Simulation summary

## Rb3Tl3CuCl8 in C2/m
r2SCAN+U+rVV10 results
E_VBM − E_VBM(opposite spin): 0.02 eV
energy of the other spin channel's band edge above the conduction band minimum: 2.86 eV